First-principles data

crystal; symmetry; case; method; remark; result
diamond cubic Si; -; F interstitial next to a substitutional Sb dopant, total magnetic moment 0 μB for q = +2 and 1 μB for q = +1; DD-r2SCAN; "one charge is never the lowest (negative U); the pair isn't bound at some charges; such values missed their lab check"; "E_rel (q = +2, from the q = +1 geometry) 0.23 eV; Huang–Rhys S of the final charge state +2 after a vertical transition at the geometry of charge state +1 8.2; effective vibrational quantum ħΩ at charge +2 along the generalized coordinate Q between charge states +2 and +1 28 meV; effective vibrational quantum ħΩ at charge +1 along the generalized coordinate Q between charge states +2 and +1 15 meV; free-to-bound emission linewidth at 0 K (hole capture in charge state +1) 0.20 eV"
α-Al₂O₃; R-3c, rhombohedral; substitutional Te impurity at the O site, μ_tot(q = +5) = 1 μB, μ_tot(q = +4) = 0 μB, q = +4 in a metastable atomic configuration; DD-r2SCAN; "it has rearranged away from the named sites; an unsure charge correction; such values missed their lab check"; "E_rel (q = +5, from the q = +4 geometry) 1.39 eV; Huang–Rhys S of the final charge state +5 after a vertical transition at the geometry of charge state +4 31; effective vibrational quantum ħΩ at charge +5 along the generalized coordinate Q between charge states +5 and +4 37 meV; E_rel (q = +4, from the q = +5 geometry) 1.35 eV; Huang–Rhys S of the final charge state +4 after a vertical transition at the geometry of charge state +5 27; effective vibrational quantum ħΩ at charge +4 along the generalized coordinate Q between charge states +5 and +4 41 meV"
beta-Ga2O3; C2/m; Mg on Ga's site next to a vacancy of Ga, on the Ga site with 4 O neighbours at a mean 1.84 Å and the Ga site with 4 O neighbours at a mean 1.84 Å, net spin 1 μB at charge +1 and 2 μB at charge 0, in a metastable form at charge 0; hybrid DFT (HSE06); "the same atoms are lower as another defect; one charge is never the lowest (negative U); the pair isn't bound at some charges; from an extrapolated curve; such values missed their lab check"; "E_rel (q = 0, from the q = +1 geometry) 4.07 eV; Huang–Rhys S of the final charge state 0 after a vertical transition at the geometry of charge state +1 130"
α-quartz SiO₂; P3₂21, trigonal; H interstitial next to a substitutional F impurity at the O site, μ_tot(q = +2) = 0 μB, μ_tot(q = +1) = 1 μB, q = +1 in a metastable atomic configuration; hybrid DFT (HSE06); "one charge is never the lowest (negative U); the pair isn't bound at some charges; from an extrapolated curve; such values missed their lab check"; E_rel (q = +1, from the q = +2 geometry) 3.24 eV
monoclinic HfO2; P21/c; N on O's site next to Ta on Hf's site, on the O site with 3 Hf neighbours at a mean 2.08 Å, net spin 1 μB at charge +3 and 0 μB at charge +2, in a metastable form at charge +2; DD-r2SCAN; "one charge is never the lowest (negative U); the pair isn't bound at some charges; such values missed their lab check"; "E_rel (q = +3, from the q = +2 geometry) 1.36 eV; Huang–Rhys S of the final charge state +3 after a vertical transition at the geometry of charge state +2 36; effective vibrational quantum ħΩ at charge +3 along the generalized coordinate Q between charge states +3 and +2 33 meV; E_rel (q = +2, from the q = +3 geometry) 1.33 eV; Huang–Rhys S of the final charge state +2 after a vertical transition at the geometry of charge state +3 36; effective vibrational quantum ħΩ at charge +2 along the generalized coordinate Q between charge states +3 and +2 32 meV"
ordered Hf₀.₅Zr₀.₅O₂; Pc, monoclinic; missing O atom next to a substitutional Sc impurity at the Hf site, O site, 2 Hf + 1 Zr neighbours at a mean 2.11 Å, net moment 1 μB at charge +2 and 0 μB at charge +1; DFT (r2SCAN); "one charge would lose its carrier to a band; from an extrapolated curve; such values missed their lab check"; "E_rel (q = +2, from the q = +1 geometry) 0.88 eV; Huang–Rhys S of the final charge state +2 after a vertical transition at the geometry of charge state +1 26"
tetragonal GeO₂; -; substitutional Co impurity at the Ge site, total magnetic moment 1 μB for q = 0 and 0 μB for q = -1; DFT (r2SCAN); "a lower electronic state was found; such values missed their lab check"; "E_rel (q = 0, from the q = -1 geometry) 0.63 eV; Huang–Rhys S of the final charge state 0 after a vertical transition at the geometry of charge state -1 8.4; effective vibrational quantum ħΩ at charge 0 along the generalized coordinate Q between charge states 0 and -1 63 meV; E_rel (q = -1, from the q = 0 geometry) 0.65 eV; Huang–Rhys S of the final charge state -1 after a vertical transition at the geometry of charge state 0 8.5; effective vibrational quantum ħΩ at charge -1 along the generalized coordinate Q between charge states 0 and -1 66 meV"
monoclinic ZrO₂; P2₁/c, monoclinic; substitutional Be impurity at the Zr site, μ_tot(q = 0) = 0 μB, μ_tot(q = -1) = 1 μB, q = 0 in a metastable atomic configuration; HISS; "it has rearranged away from the named sites; the same atoms are lower as another defect; a lower electronic state was found; one charge is never the lowest (negative U); such values missed their lab check"; "E_rel (q = 0, from the q = -1 geometry) 3.21 eV; Huang–Rhys S of the final charge state 0 after a vertical transition at the geometry of charge state -1 46; effective vibrational quantum ħΩ at charge 0 along the generalized coordinate Q between charge states 0 and -1 68 meV; effective vibrational quantum ħΩ at charge -1 along the generalized coordinate Q between charge states 0 and -1 36 meV"